crystal, space group, system, method, remark, result
LiNaO, P63/mmc, "neutral Na vacancy, 24-atom cell", PBE+D3(BJ), -, total magnetic moment per cell 1 μB; largest single-site spin moment (m_max) 0.115 μB
Mg2GeHfO6, R3, "Bi substituting for Hf, 1 in 4", r2SCAN+D3(BJ)-ATM, -, total magnetic moment per cell 1 μB; largest single-site spin moment (m_max) 0.185 μB
BiLi7O6, R3, "Cl replacing O (5-fold site), 1 in 12", DFT (r2SCAN), -, total magnetic moment per cell 1 μB; largest single-site spin moment (m_max) 0.172 μB
CaO2Sr, R-3m, "P replacing O, 1 in 14", DFT-PBE, -, total magnetic moment per cell 1 μB; largest single-site spin moment (m_max) 0.778 μB
NiSeTe, P3m1, "Fe replacing Ni, 1 in 9", rev-vdW-DF2, doubtful, total magnetic moment per cell 0.541 μB
CdHgSSe, R3m, "neutral Hg vacancy, 28-atom cell", DFT (r2SCAN), doubtful, total magnetic moment per cell 0.477 μB; largest single-site spin moment (m_max) 0.051 μB
GaO6Sr2V, Fm-3m, "neutral Ga vacancy, 40-atom cell", DFT-PBEsol, "doubtful: the moment doesn't fit the electron count, so bands are partly filled on this k-mesh", total magnetic moment per cell 2.334 μB; largest single-site spin moment (m_max) 0.222 μB
hexagonal BaO3Ti, P63/mmc, "In replacing Ti (site 2 of 2), 1 in 6", DFT (LDA), "doubtful: the moment doesn't fit the electron count, so bands are partly filled on this k-mesh", total magnetic moment per cell 0.879 μB; largest single-site spin moment (m_max) 0.085 μB
CdMg2O4Zn, Pmm2, "neutral Zn vacancy, 32-atom cell", DFT (LDA), "doubtful: the moment doesn't fit the electron count, so bands are partly filled on this k-mesh", total magnetic moment per cell 0.906 μB; largest single-site spin moment (m_max) 0.149 μB
C5Si4Sn, P3m1, "neutral Si vacancy (site 4 of 4), 30-atom cell", DFT-PBEsol, "doubtful: the moment doesn't fit the electron count, so bands are partly filled on this k-mesh", total magnetic moment per cell 1.675 μB; largest single-site spin moment (m_max) 0.223 μB
O5TaV, Pnma, "Zr replacing Ta, 1 in 4", hybrid DFT (HSE06), doubtful, total magnetic moment per cell 0.995 μB
YLuO3, P3m1, "Zr substituting for Lu (site 1 of 3), 16.7% Zr", DFT-PBEsol, doubtful, total magnetic moment per cell 0.245 μB; largest single-site spin moment (m_max) 0.117 μB
Al2AsGa2PSb2, Pm, "neutral antisite Al on the Sb sublattice (site 2 of 2), 32-atom cell", hybrid DFT (HSE06), doubtful, total magnetic moment per cell 0.007 μB
GaIn3N4, Pm, "neutral Ga vacancy, 32-atom cell", DFT-PBE, -, total magnetic moment per cell 3 μB; largest single-site spin moment (m_max) 0.486 μB
cristobalite-type BO4P, I-4, "neutral antisite B on the P sublattice, 30-atom cell", DFT-PBEsol, -, total magnetic moment per cell 2 μB; largest single-site spin moment (m_max) 0.319 μB
FeNbO4, Cmmm, "N replacing O (next to 1 Fe and 2 Nb), 1 in 24", DFT-PBEsol, doubtful, total magnetic moment per cell 0.336 μB; largest single-site spin moment (m_max) 4.077 μB
In2Ga3Sb5, Cm, "neutral In vacancy (site 2 of 2), 30-atom cell", DFT-PBE, "doubtful: the moment doesn't fit the electron count, so bands are partly filled on this k-mesh", total magnetic moment per cell 0.553 μB; largest single-site spin moment (m_max) 0.047 μB
hexagonal Cl3La, -, "neutral La vacancy, 24-atom cell", DFT-PBE, -, total magnetic moment per cell 2.997 μB; largest single-site spin moment (m_max) 0.258 μB
SnO2, I4/m, "neutral Sn vacancy, 36-atom cell", DFT-PBEsol, -, total magnetic moment per cell 3.999 μB; largest single-site spin moment (m_max) 0.553 μB
Ge5Si, P3m1, "As replacing Si (site 2 of 2), 1 in 6", MS2, doubtful, total magnetic moment per cell 0.003 μB; largest single-site spin moment (m_max) 0.000 μB
KH2PO3S, Cm, "neutral H vacancy, 32-atom cell", PW91, -, total magnetic moment per cell 1 μB; largest single-site spin moment (m_max) 0.511 μB
CdSeTeZn, P3m1, "neutral antisite Cd on the Te sublattice, 36-atom cell", DFT-PBE, "doubtful: the moment doesn't fit the electron count, so bands are partly filled on this k-mesh", total magnetic moment per cell 0.996 μB; largest single-site spin moment (m_max) 0.086 μB
AsO4P, Pnma, "Ge replacing P, 1 in 8", PBE+D3(BJ), -, total magnetic moment per cell 1 μB; largest single-site spin moment (m_max) 0.530 μB
OS3Zn4, P-43m, "neutral Zn vacancy, 32-atom cell", DFT-PBE, "doubtful: the moment doesn't fit the electron count, so bands are partly filled on this k-mesh", total magnetic moment per cell 0.898 μB; largest single-site spin moment (m_max) 0.140 μB